crystal  case  method  remark  adsorption energy for molecular (undissociated) adsorption, negative if favorable [eV]
bare (001) face of TiSi₂ in the C54 structure (Strukturbericht notation)  H2 adsorbed on a full inhibitor layer of trimethoxy(propyl)silane (bound by Si(nPr)(OMe)3 → SiC5H13O2* + CH3O*; 1.3 per nm²), supercell area of 1.57 nm²  optB88-vdW//r²SCAN+rVV10  r2SCAN+rVV10 missed its lab check on layers' densities and losses; the slab has a lower form  -0.35
(0001) face of ruthenium with atomic oxygen adsorbed in one of every four hcp hollows (2×2 periodicity)  HfCl4 adsorbed on a full inhibitor layer of butanethiol (bound by BuSH → C4H9S* + ½ H2; 5.7 per nm²), less one molecule per cell,, supercell area of 1.76 nm²  r²SCAN+rVV10  not checked against measurements; the reference layer relaxed to a lower form  -0.36
amorphous MoO₃, OH coverage 4.1 nm⁻² (native MoOx model)  bis(ethylbenzene)molybdenum adsorbed, supercell area of 1.46 nm²  rev-vdW-DF2//r²SCAN+rVV10  not checked against measurements; one patch of a glass that a learned potential made  -2.28
a-SiO₂ with an OH site density of 4.1 sites/nm²  tricarbonyl(trimethylenemethane)ruthenium adsorbed on a full inhibitor layer of octylphosphonic acid (bound by OctPO3H2 + OH* → PC8H18O3* + H2O; 4.1 per nm²), less one molecule per cell,, supercell area of 1.45 nm²  ωB97M-V//r²SCAN+rVV10  not checked against measurements; one patch of a glass that a learned potential made; the reference layer relaxed to a lower form; the slab has a lower form  -0.62
clean W(110) surface  H2 adsorbed on a full inhibitor layer of trimethoxy(phenyl)silane (bound by SiPh(OMe)3 → SiC9H13O3* + ½ H2; 1.3 per nm²), supercell area of 1.48 nm²  rev-vdW-DF2//r²SCAN+rVV10  r2SCAN+rVV10 missed its lab check on layers' densities and losses; some of the layer's molecules broke further as it was packed  -0.10
pristine TiN(100)  trihydrido(trimethylamine)aluminium adsorbed on a full inhibitor layer of butanethiol (bound by BuSH → C4H9S* + ½ H2; 5.6 per nm²), supercell area of 1.78 nm²  rev-vdW-DF2//r²SCAN+rVV10  not checked against measurements; the reference layer relaxed to a lower form  -0.26
amorphous Al2O3 with 7.2 F per nm²  tetrakis(tert-butoxo)hafnium adsorbed, 2.22 nm² cell  rev-vdW-DF2//r²SCAN+rVV10  not checked against measurements; includes a rearrangement of the surface; one patch of a glass that a learned potential made; the slab has a lower form  -2.27
bare cubic TaN(100), distorted  bis(acetylacetonato)dioxomolybdenum adsorbed, 1.54 nm² cell  optB88-vdW//r²SCAN+rVV10  not checked against measurements; a structure isn't fully relaxed; crowded by its periodic images; its electronic state is in doubt; the adsorbed molecule has a nearly broken bond; the ideal slab's distortion is peculiar to this cell  -7.49
clean Mo(110) surface  H2 adsorbed on a full inhibitor layer of iodoethane (bound by EtI → C2H5* + I*; 2.6 per nm²), supercell area of 1.54 nm²  RPBE//r²SCAN+rVV10  r2SCAN+rVV10 missed its lab check on layers' densities and losses  0.02
Cl-capped silicon (100)-(2×1) surface, one Cl on each atom of the dimers  tricarbonyl(trimethylenemethane)ruthenium adsorbed, supercell area of 1.18 nm²  HSE06-D3(BJ)//r²SCAN+rVV10  not checked against measurements  -0.40
GaN(0001), with OH on three in four of the top Ga atoms and H2O on the rest  RuO4 adsorbed, 1.05 nm² cell  r²SCAN+rVV10  not checked against measurements; the polar slab has an unscreened field; the slab has a lower form  -0.47
β-Si₃N₄(0001) terminated with 6.0 Cl/nm² and 6.0 NH/nm²  MoF6 adsorbed, supercell area of 1.50 nm²  HSE06-D3(BJ)//r²SCAN+rVV10  not checked against measurements  -0.28
H-capped germanium (100)-(2×1) surface, one H on each atom of the dimers  SiCl4 adsorbed, supercell area of 1.28 nm²  r²SCAN+rVV10  not checked against measurements  -0.33
non-crystalline RuO₂ skin on Ru(0001) carrying 3.8 OH groups per nm² (native oxide of ruthenium, modelled)  bis(ethylcyclopentadienyl)ruthenium adsorbed, supercell area of 1.57 nm²  rev-vdW-DF2//r²SCAN+rVV10  not checked against measurements; its electronic state is in doubt; one patch of a glass that a learned potential made  -1.03
a-HfO₂ with an OH site density of 6.7 sites/nm²  tetrakis(dimethylamido)hafnium adsorbed on a full inhibitor layer of benzotriazole (bound by benzotriazole + OH* → C6H4N3* + H2O; 4.2 per nm²), supercell area of 1.19 nm²  HSE06-D3(BJ)//r²SCAN+rVV10  not checked against measurements; one patch of a glass that a learned potential made  -0.85
bare Rh(111)  tetrakis(dimethylamido)hafnium adsorbed on a full inhibitor layer of butanethiol (bound by BuSH → C4H9S* + ½ H2; 7.0 per nm²), 0.99 nm² cell  rev-vdW-DF2//r²SCAN+rVV10  not checked against measurements; its electronic state is in doubt; r2SCAN+rVV10's magnetism here may be an artefact  -0.43